Computed values

At the DFT-HSE06 level, CdGaSbTe in R3m shows a computed lowest direct bandgap of 0.60 eV.

According to a photodiode's simulation (drift-diffusion, with HSE06's gap and AMSET on r2SCAN's bands), InSbS3 in Pnma has a photodiode cut-off frequency of 2.00 GHz, a bandwidth-efficiency product (BEP) of 2.00 GHz, a J_sat of 274.0 A/cm² and a photodiode quantum efficiency (QE) at 355 nm of 100 %.

In experiments on YSb (Fm-3m), the density is 5.97 g/cm³ (cubic) and the cohesive energy is 911 kJ/mol (heats of formation). At the DFT-r2SCAN level, rock-salt YSb in Fm-3m shows a volumetric mass density of 5.85 g/cm3, an energy of cohesion of 4.73 eV atom⁻¹ and a D(EF) of 0.108 per eV per atom.

At the DFT-r2SCAN level, a Sr2Ga2TaSbO10(110) slab in P2/c shows a specific surface energy of 1.21 J/m².

According to r2SCAN+rVV10, MgAlCrS4 in Pnma (temperature: 300) has a r2SCAN BTE 4ph share of heat-carrying phonon scattering at T = 300 K of 4.4 % and a phonon mean free path at which the normalized cumulative κL reaches 0.5 (BTE with r2SCAN, T = 300 K) of 57.0 nm.

According to DFT-r2SCAN, LiNiMnO4 in Imma has a computed bandgap of 0.47 eV.

At the DFT-r2SCAN level, W5Si3N in P63/mcm shows a formation energy of -0.03 eV atom⁻¹.

At the DFT-r2SCAN level, Ho2Pt8B in Amm2 shows a volumetric mass density of 16.88 g/cm3, an energy above the convex hull of competing phases of 35 meV atom⁻¹ and a D(EF) of 0.41 per eV per atom.